## ordered Al₀.₅Ga₀.₅SbO₄ in P2, monoclinic
AK13 results
electron band mass: 0.32 m_0

## Sr₂TiPtO₆ in I4/m, tetragonal
LAK results
remark: doubtful
electron band mass: 0.39 m_0

## CuTlI₄ in I4̄, tetragonal
N12 results
remark: doubtful: it relaxed to a cell whose proportions differ from the given one's by over 8%
electron band mass: 0.84 m_0

## NaLiHfF₆ in P312, trigonal
r2SCAN results
remark: doubtful
electron band mass: 4.89 m_0

## BeAg₂SiS₄ in I4̄, tetragonal
PBEsol results
electron band mass: 0.23 m_0

## ordered BeGeP₀.₅As₁.₅ in C2, monoclinic
r2SCAN+D3(BJ) results
electron band mass: 0.32 m_0

## ordered Rb₀.₇₅Na₀.₂₅I₂ in Cm, monoclinic
HSE06 results
remark: doubtful
electron band mass: 0.43 m_0

## CsAlSe₃ in Cc, monoclinic
LAK results
remark: doubtful
electron band mass: 1.28 m_0

## LiScSn₂O₆ in R3, rhombohedral
r2SCAN results
electron band mass: 0.42 m_0

## Ga2AlB2P5 in R3m
LDA results
electron band mass: 0.38 m_0

## YIn₃Cu₄O₈ in R3̄m, rhombohedral
PBEsol results
electron band mass: 0.64 m_0

## ordered Cd₀.₈Zn₀.₂S₀.₂Te₀.₈ in R3m, rhombohedral
PBEsol results
electron band mass: 0.06 m_0

## ordered Mg₀.₂₅Cd₀.₂₅Zn₀.₅Se in I4̄2m, tetragonal
r2SCAN results
electron band mass: 0.15 m_0

## WMo2SSe5 in Cm
r2SCAN+rVV10+SOC results
remark: doubtful
electron band mass: 0.59 m_0

## Ge₃S₅Te in P31m, trigonal
rSCAN results
electron band mass: 0.33 m_0

## Pb₄AtI₇ in Cm, monoclinic
rVV10 results
electron band mass: 0.29 m_0

## ScCuSSe in C2/m
HISS results
remark: doubtful
electron band mass: 0.84 m_0

## Be₃CdSeTe₃ in R3m, rhombohedral
r2SCAN+rVV10 results
electron band mass: 0.37 m_0

## K₂NaInI₄ in P2/m, monoclinic
LDA results
electron band mass: 0.43 m_0

## CsRbTlInTe₂ in Pm, monoclinic
LDA results
electron band mass: 0.92 m_0

## NaBiTi2O6 in Imm2
AM05 results
electron band mass: 0.89 m_0

## NiTa₂O₆ in C2/m, monoclinic
r2SCAN results
remark: doubtful
electron band mass: 5.62 m_0

## BeHgS₂ in P4̄m2, tetragonal
r2SCAN results
electron band mass: 0.19 m_0

## LiAlSe₂ in R3̄m, rhombohedral
SCAN results
electron band mass: 0.41 m_0